Computed values

With r2SCAN+rVV10, we obtain for BaGd2Te4 in #62 a net spin moment of 0.00 μ_B/atom.
Calculations on nickel(II) aluminate in #8 with HSE06 hybrid DFT yield a computed minimum vertical gap between the valence and conduction bands of 4.23 eV.
Calculations on PdPtCu2 in #123 with r2SCAN meta-GGA yield a DOS at EF of 0.67 per eV per atom.
With r2SCAN meta-GGA, we obtain for Cu3CoSe4 in #215 a logarithmic volume derivative of the magnetic moment of 0.44 and a modulus of hydrostatic compression of 37.5 GPa.
With r2SCAN meta-GGA, we obtain for La2Cu3Ga5 in #72 a hyperbolic bandwidth of 0.00 eV and an avg. Im ε_inter for λ from 800 to 2500 nm of 29.
With r2SCAN shifted to the HSE06 gap, we obtain for SrBiBS4 in #11 a n(0) of 2.73, a high-frequency relative permittivity of 7.43, a real part of the complex refractive index at 589 nm of 3.00, an optical anisotropy Δn in the long-wavelength limit of 0.084, a 589 nm birefringence of 0.160 and a threshold energy for direct absorption of 1 per micrometer of 2.62 eV.
Calculations on dicalcium magnesium disilicate in #14 with r2SCAN meta-GGA yield a second-order elastic constant C46 of 7.7 GPa.
With r2SCAN meta-GGA, we obtain for Na2CdThS4 in #10 a cadmium electric field gradient (Vzz) of 5.16 ×10²¹ V/m², a quadrupole asymmetry parameter for cadmium of 0.47, a thorium electric field gradient (Vzz) of 11.2 ×10²¹ V/m², a quadrupole asymmetry parameter for thorium of 0.47, a Th quadrupolar coupling magnitude of 843 MHz and a position of the highest-frequency peak in the thorium NQR spectrum of 243 MHz.